DFT results

clean Si(100)-p(2×2) surface with asymmetric dimers, surface Si atom (bonded to 3 Si, and to O of the adsorbate; 0.5 Å below the adsorbate-free surface's top heavy atom) beside intact adsorbed H2O, 0.85 nm⁻² coverage / r2SCAN on r2SCAN+rVV10 geometries / initial-state Bader charge of Si (no core hole) 0.11 e / q_Bader(Si) with the core hole (hole charge included) -0.64 e
vacant O site near the interface of SiO₂ on Si₃N₄, distance to interface 2 = 4.1 Å, in a-SiO₂, Si coordination number 2 / r²SCAN (remark: one site in one model; includes a wider rearrangement of the stack; not converged with the cell's size; the same calculation in HSE06 missed its lab check) / trap energy ET − EV for the -1/-2 transition, with respect to the a-Si₃N₄ valence band 2.75 eV
monoclinic hafnium oxide (P2₁/c, no. 14), Hf-site W (W_Hf), charge -2, spin 1, about C1 symmetry, nucleus: O with 2 Hf at 2.01 to 2.04 Å and 1 W at 2.05 Å, 2.05 Å from the atom with the most spin / PBEsol on HSE06 geometries (remark: this charge is never the stable one) / a_iso(¹⁷O) -2.07 MHz / anisotropic ¹⁷O hyperfine coupling constant b (A∥ = a + 2b) 3.76 MHz / e²qQ/h for ¹⁷O 1.64 MHz / integrated spin magnetization in the atom's Voronoi volume 0.108 electrons
amorphous In-Ga-Zn-O (In:Ga:Zn = 2:1:2), O atom (bonded to 2 Ga and 1 Zn; 3.91 Å from the defect) at interstitial H (charge -1; as H on metal; nearest metals Ga at 1.6 Å, Ga at 2.1 Å, Zn at 2.9 Å, Ga at 3.2 Å and Ga at 3.2 Å) / r²SCAN (remark: not checked against measurements; a learned potential made the glass; usually not the lowest form at this charge; without the cell's charged background, about 0.2 eV higher per unit of positive charge; with the core hole its sign may differ) / initial-state O 1s core-level binding energy shift relative to the O average in the defect-free film -0.16 eV / initial-state O 1s core-level binding energy shift relative to the same atom in the defect-free structure 0.14 eV
Pca2₁ HfO₂ with 12.5% Ti on the cation sites, σ = 0, Hf₂₈Ti₄O₆₄ SQS (one configuration), monodomain, direction 1 = longest axis, direction 3 = +P defined from the fluorite structure / r²SCAN (remark: not checked against measurements) / C11 262 GPa / C22 388 GPa / C33 382 GPa / C23 109 GPa / C13 52 GPa / C12 88 GPa
P21/c Hf₀.₅Zr₀.₅O₂ with 6.25% of the cations replaced by Al and 6.25% by Ta, cell and ions relaxed to zero stress, single Hf₁₄Zr₁₄Al₂Ta₂O₆₄ SQS cell / LDA / average low-frequency dielectric constant at constant strain 18.9 / smallest principal static relative permittivity, strain-clamped 15.6 / intermediate principal value of the clamped static dielectric tensor 19.7 / largest principal static εr at constant strain 21.3
Al(CH₃CH(CH₂)CH₃)Cl₂ adsorbate on Al₃Sc(111) with mixed Al/Sc termination / RPBE//rev-vdW-DF2 (remark: the same calculation in rev-vdW-DF2 missed its lab check on binding energies) / Gibbs adsorption energy within the harmonic approximation at 200 °C and 10 Pa 0.76 eV / Gibbs adsorption energy within the harmonic approximation at 300 °C and 10 Pa 1.04 eV / Gibbs adsorption energy within the harmonic approximation at 400 °C and 10 Pa 1.32 eV
wurtzite GaN with 33.3% In on the cation sublattice, (0001) film, +2% biaxial strain, one Ga₃₂In₁₆N₄₈ SQS, single-domain / LDA (remark: not checked against measurements) / piezoelectric stress constant e33 1.25 C/m2 / piezoelectric stress constant e31 -0.35 C/m2 / piezoelectric stress constant e15 -0.27 C/m2 / effective piezoelectric stress coefficient e31,f of a clamped film -0.74 C/m2
breakdown of CCCC already adsorbed on ruthenium (101̄5) into CCC* and adsorbed C / r2SCAN+rVV10//rev-vdW-DF2 (remark: the same calculation in rev-vdW-DF2 missed its lab check) / activation barrier relative to the adsorbed reactant 1.08 eV
gas-phase ion-pair formation e⁻ + AlMe(NCO) → AlMe⁺ + NCO⁻ + e⁻ / r2SCAN-D4//ωB97X-D3(BJ) (remark: not checked against measurements) / minimum energy thermochemically required for the reaction at 0 K 8.20 eV
α-Al2O3 (R-3c), vacancy on O's site, charge +2, no free-carrier scattering, 1e20 defects/cm³, averaged over directions / HSE06 (partly with r2SCAN force constants) + T-matrix and Boltzmann transport (remark: the same calculation in r2SCAN missed its lab check on dopants that give free carriers; the defect's scattering is probably a little low; a lower structure may have been missed; this charge state may not be the stable one) / lattice thermal conductivity reduction at 300 K 17 % / increase in thermal resistivity at 300 K 5.4 m K/kW
Bi₃Ba₄ (I4̄3d, no. 220), after r2SCAN structural relaxation / LAK (remark: without dispersion, so weakly bound layers or chains may lie too far apart) / vF (Fermi-surface average) 2.18 ×10⁵ m/s
gas-phase reaction Pd(acnac)2 → Pd(acnac) + acnac, acnac: 4-methylamino-3-penten-2-onato / a collision-limit estimate on ωB97M(2)//PBE0-D3(BJ) (remark: not checked against measurements) / log10 of an upper bound on the high-pressure rate constant in s⁻¹ at 200 °C -20.1 / log10 of an upper bound on the high-pressure rate constant in s⁻¹ at 300 °C -12.7 / log10 of an upper bound on the high-pressure rate constant in s⁻¹ at 400 °C -7.5
dissociative electron attachment to gas-phase IrH₂Cl yielding IrHCl⁻ + H / CCSD(T)//ωB97X-D3(BJ) (remark: not checked against measurements; includes a large, rough spin-orbit shift) / minimum energy thermochemically required for the reaction at 0 K 0.44 eV
hydrogenated amorphous SiCN with 39 atomic percent hydrogen (simulated as Si₃₆N₂₂C₂₈H₅₄), reaction Si-N + H2S → Si-SH + H-N of one molecule with one Si-N bond, one site picked for a low TS, d(Si–N) = 1.71 Å, CN(attacked Si) = 4 N, CN(leaving N) = 1 H + 2 Si, angles to the bond at N = 112°, 127° / r2SCAN+rVV10 (remark: this method missed its lab check on reaction energies; the glass is a bond-switching model; the attacked bond doesn't fully break; the product is barely a minimum) / ΔrE relative to the infinitely separated molecule and glass, negative if exoergic 0.13 eV
gaseous LaH2(NH2), name: amidodihydridolanthanum / ωB97M-V//ωB97X-D3(BJ) (remark: not checked against measurements) / vertical ionization energy 8.64 eV / adiabatic IP (cation undergoes rearrangement) 6.50 eV / electron affinity at the fixed neutral geometry 0.37 eV / adiabatic electron affinity EA_ad 0.48 eV / vertical detachment energy of the anion 0.57 eV
gaseous IrF6, name: iridium hexafluoride / ωB97M-V//ωB97X-D3(BJ) / ΔE_relax (cation, neutral geometry → cation geometry) -0.20 eV / ΔE for anion relaxation from the neutral equilibrium structure -0.27 eV
clean W(110), reaction Mo(NtBu)2(NMe2)2 → Mo(NtBu)(NMe2)2* + NtBu* (Mo(NtBu)2(NMe2)2 = bis(tert-butylimido)bis(dimethylamido)molybdenum) at a full inhibitor layer of 3-hexyne (bound by hexyne → C6H9* + ½ H2; 3.4 per nm²), lateral cell area: 1.48 nm² / optB88-vdW//r2SCAN+rVV10 (remark: not checked against measurements; from a constrained structure, not a true saddle; its electronic state is in doubt) / saddle-point energy relative to the isolated reactants 6.42 eV / activation energy from the adsorbed state 7.50 eV / ETS(inhibited) − ETS(uninhibited), each at its best site 10.92 eV
a-Si₃N₄ with an areal density of 4.3 per nm² for NH₂ and 4.3 per nm² for NH, Mo(CO)6 adsorbed on a full inhibitor layer of benzotriazole (bound by benzotriazole + NH2* → C6H4N3* + NH3; 3.4 per nm²), lateral cell area: 1.16 nm² / transition-state theory on HSE06-D3(BJ)//r2SCAN+rVV10 (remark: not checked against measurements; one patch of a glass that a learned potential made; the slab has a lower form; with estimated vibrations) / Arrhenius activation energy of molecular desorption at 250 °C 0.58 eV / log10(k_des/s⁻¹) for molecular desorption at 150 °C 9.4 / log10(k_des/s⁻¹) for molecular desorption at 250 °C 10.8 / log10(k_des/s⁻¹) for molecular desorption at 350 °C 11.7
HZO (HfZrO₄) (Pc, no. 7), complex formed by Hf-site Y and a vacant O site (Y_Hf–Va_O), polar orthorhombic phase, Hf and Zr in alternate (001) planes, charge +1, on the O site with 2 Hf at 2.04 to 2.13 Å and 1 Zr at 2.17 Å, atom: Y with 7 O at 2.18 to 2.89 Å, part of the defect / r2SCAN ΔSCF (remark: such values missed their lab check, which had only other elements) / ΔEB(Y 3d) relative to Y_Hf (q = -1) 0.80 eV / Y 3d initial-state CLS vs. Y_Hf (q = -1) 0.87 eV / final-state component of the Y 3d CLS (vs. Y_Hf with q = -1) -0.07 eV
IGZO (InGaZnO₄) (P2/m, no. 10), complex formed by O-site N and a Zn-on-Ga antisite (N_O–Zn_Ga), Ga and Zn ordered in rows, charge +3, spin 1/2, on the O site with 1 Ga and 3 In at a mean 2.15 Å, about C1 symmetry, nucleus: In with 6 O at 2.12 to 2.32 Å, 3.07 Å from the atom with the most spin / r2SCAN on HSE06 geometries (remark: the isotropic part lacks core polarization) / Fermi contact hyperfine parameter a of ¹¹⁵In 55.9 MHz / anisotropic ¹¹⁵In hyperfine interaction constant b (A∥ = a + 2b) 2.35 MHz
pristine TiN(100), O atom (bonded to H and O; donating an H bond to N) of intact adsorbed H2O2, 0.86 nm⁻² coverage / r2SCAN ΔSCF on r2SCAN+rVV10 geometries (remark: not checked against measurements; at best metastable, as a reacted form is lower) / O 1s binding energy shift vs. O bound to H and O in gaseous H₂O₂, after adding the work function of the adsorbate-free surface -5.91 eV / initial-state part of the O 1s shift (relative to O bonded to H and O in gaseous H2O2, after adding the adsorbate-free surface's work function) -0.32 eV / final-state (screening) part of the O 1s shift (relative to O bonded to H and O in gaseous H2O2, after adding the adsorbate-free surface's work function) -5.59 eV
B₂H₆/fluorinated w-ZnO(101̄0) (11.9 F nm⁻²), coverage 0.75 × 10¹⁴ cm⁻², molecular state / HSE06-D3//r2SCAN+rVV10 (remark: not checked against measurements; the surface is metastable, as it has a lower form; at best metastable, as a reacted form is lower in r2SCAN+rVV10) / energy of adsorption, negative when adsorption is favorable -0.35 eV
OH-terminated amorphous SiO₂ (4.1 OH nm⁻²), reaction O-H* + Ru(PhEt)(Et-chd) → O-Ru(PhEt)(Et-chd·H)* (Ru(PhEt)(Et-chd) = (1-ethyl-1,4-cyclohexadiene)(ethylbenzene)ruthenium) at a full inhibitor layer of (dimethylamino)trimethylsilane (bound by SiMe3(NMe2) + H* → SiC3H9* + C2H7N; 2.8 per nm²), less one molecule per cell,, lateral cell area: 1.45 nm² / r2SCAN+rVV10 (remark: not checked against measurements; one patch of a glass that a learned potential made; the slab has a lower form) / energy change of reaction from isolated reactants to adsorbed products -0.19 eV
6-atom Cu nucleus on a substrate-free MoS₂ monolayer with one S vacancy for every 16 top S sites, most stable isomer lying flat on the surface / r2SCAN+rVV10 (remark: the flat form isn't level) / minimum Cu–Cu distance within the cluster 2.30 angstrom / nearest-neighbor distance to a surface S atom 2.25 angstrom / Q_Bader of the cluster 1.09 e / total Hirshfeld spin moment of the cluster 0.0 μ_B / binding energy of the cluster to the surface, relative to the free cluster in the same frozen geometry (positive if bound) 5.87 eV
amorphous In-Ga-Zn-O (In:Ga:Zn = 10:1:1), In atom (bonded to 6 O at 2.09 to 2.26 Å), pristine, quenched model 2 / LAK on r2SCAN geometries (remark: such values missed their lab check, which had only other elements; a learned potential made the glass) / ¹¹⁵In C_Q 192 MHz
the reaction cyclo[C(CHC)CHCHCHCH]* → CHCHCHCHCCHC* on Rh(111) / harmonic transition-state theory on rev-vdW-DF2 (remark: this method missed its lab check on barriers) / log10 of the forward rate constant in s⁻¹ at 200 °C 1.5 / log10 of the forward rate constant in s⁻¹ at 300 °C 3.5 / log10 of the forward rate constant in s⁻¹ at 400 °C 4.9 / log10(k_rev/s⁻¹) at 300 °C 5.7
amorphous In-Ga-Zn oxide (In:Ga:Zn = 4:2:3), Ga atom (bonded to 4 O; 3.99 Å from the defect) at interstitial H (charge +1; as a hydroxyl; nearest metals Zn at 2.4 Å, In at 2.5 Å, Zn at 2.6 Å, In at 2.7 Å and Ga at 3.0 Å) / r²SCAN (remark: such values missed their lab check; a learned potential made the glass; the sign means little, as η is near 1) / ⁷¹Ga quadrupolar coupling constant C_Q 5.7 MHz / quadrupolar asymmetry parameter ηQ 0.90
gas-phase reaction Mo(OMe)6 → Mo(OMe)5 + OMe / a collision-limit estimate on ωB97M-V//PBE0-D3(BJ) (remark: not checked against measurements; unsure, as CCSD(T) disagrees) / log10 of an upper bound on the high-pressure rate constant in s⁻¹ at 200 °C -2.2 / log10 of an upper bound on the high-pressure rate constant in s⁻¹ at 300 °C 1.7 / log10 of an upper bound on the high-pressure rate constant in s⁻¹ at 400 °C 4.4
gas-phase electron-impact dissociative ionization e + Zr(OH)₄ → Zr(OH)₃⁺ + OH + 2e / r2SCAN-D4//ωB97X-D3(BJ) (remark: not checked against measurements) / minimum energy thermochemically required for the reaction at 0 K 11.57 eV
planar-constrained hexagonal h-GaN with 16.7% of the cations replaced by Sc, Ga₄₀Sc₈N₄₈ SQS supercell, one configuration, coherent with wurtzite (0001) at -1% biaxial strain / GGA-PBEsol (remark: not checked against measurements) / ΔE relative to the wurtzite film 480.7 meV per formula unit
interstitial O in amorphous In-Ga oxide (In:Ga = 1:5), at a site where it rests at charge 0 as a peroxide ion, with O bonded to Ga at 1.95 Å, Ga at 1.98 Å, and O bonded to Ga at 1.92 Å, In at 2.58 Å, Fermi level at the conduction band minimum, against ½O2 / DD-PBE0 (remark: a learned potential made the glass; not checked against measurements, and a related check on crystals missed; a single hole may be bound too weakly; one site in one model) / E_form, charge state -1 -0.70 eV